Computed values

compound & space group & system & functional & result \\
\hline
YSc$_3$O$_6$ & P2$_1$/m & temperature: 300 K & r2SCAN & lattice thermal conductivity 6.8 W/m·K; lattice contribution to thermal conductivity in the isotopically pure limit 6.9 W/m·K; lattice thermal conductivity at a crystallite size of 100 nm 5.2 W/m·K; thermal diffusivity due to phonons 2.5 mm²/s; constant-volume heat capacity 2.78 MJ/(m³ K); heat-capacity-weighted anharmonic linewidth (% of frequency) 1.8 \\
Cu$_2$InAlSe$_4$ & I$\bar{4}$2m & holes & HSE06 + spin-orbit coupling & maximum power factor divided by relaxation time at 300 K 12 ×10¹⁰ W/(m K² s); maximum power factor divided by relaxation time at 600 K 41 ×10¹⁰ W/(m K² s); maximum power factor divided by relaxation time at 900 K 73 ×10¹⁰ W/(m K² s) \\